DFT results

Crystal & Space group & Case & Method & Remark & Result \\
\hline
Nb3S2Te4 & P3m1 & at 4.5 GPa & HSE06+D3(BJ) & - & N(E) within ~0.2 eV of E$_F$ 0.716 states/eV per atom \\
CoPt2Al2 & Imm2 & - & DFT-r2SCAN & - & N(E) within ~0.2 eV of E$_F$ 0.564 states/eV per atom \\
HfCoNiSi$_3$ & R3m & (0001) biaxial strain, ε = +0.5% & DFT-r2SCAN & - & average volume per atom 14 A^3/atom \\
Cs$_2$CrF$_5$ & P4/mmm & - & DFT-r2SCAN & doubtful & calculated bandgap energy 2.6 eV \\
C$_{12}$H$_{12}$As$_2$S$_2$ & P$\bar{1}$ & pressure: 3 GPa & rVV10 & - & average volume per atom 10 A^3/atom \\
VPdSi & Pnma & - & DFT-r2SCAN & doubtful & lowest zone-center optical phonon frequency (negative if imaginary) 41.39 cm^-1 \\
cubic Laves phase LaNi$_2$ & - & - & DFT-PBEsol & - & N(E) within ~0.2 eV of E$_F$ 0.597 states/eV per atom; Hill-averaged shear modulus G$_H$ 35.15 GPa; Young's modulus (Voigt–Reuss–Hill average) 95.91 GPa; elastic stiffness constant C$_{11}$ 157.1 GPa; elastic stiffness constant C$_{12}$ 97.92 GPa; elastic stiffness constant C$_{44}$ 39.45 GPa \\
orthorhombic Al₂CrO₈Te & No. 65 & - & DFT-PBEsol & - & N(E) within ~0.4 eV of E$_F$ 0.176 states/eV per atom; spin polarisation of the electronic states near the Fermi level 92.44 %; highest spin moment of any atom 1.976 μ_B \\
Pd$_2$NiSn & P4/mmm & - & DFT-r2SCAN & without LO-TO splitting & highest-frequency Γ mode without LO–TO splitting 217 cm^-1 \\
AlIn$_2$GaP$_3$Sb & Pm & +1.6% equibiaxial strain in (001), other strain components zero & DFT-HSE06 & - & calculated min. direct gap 1.014 eV; strain energy 6.591 meV atom⁻¹; mean in-plane normal stress in the tension-positive convention 2.544 GPa \\
Na$_4$SnP$_2$ & R$\bar{3}$m & - & DFT-r2SCAN & - & calculated bandgap energy 0.0 eV \\
SrMg5P4 & P-3m1 & - & DFT-r2SCAN & - & average volume per atom 21 A^3/atom \\